First-principles data

- unpassivated clean Al0.5Ga0.5N(10-10) surface, reaction NH3(g) → NH2* + H* (dissociative adsorption; NH2 goes to the Ga atom and H to the N atom) at two bonded surface atoms (bare Ga and bare N), 1.27 nm² slab cell: r²SCAN+rVV10 (remark: one random arrangement of the alloy) N-Ga distance at the transition state (a bond that the reaction forms) 1.97 Å, H-N distance at the transition state (a bond that the reaction forms) 1.40 Å, N-H distance at the transition state (a bond that the reaction breaks) 1.27 Å, lower bound on the transition state's imaginary frequency 1382 cm-1